DFT results

According to PET-MAD-S 1.6 (machine-learned potential), VSiSb (P4/nmm, tetragonal) has a mean atomic volume of 16.4 Å³ per atom.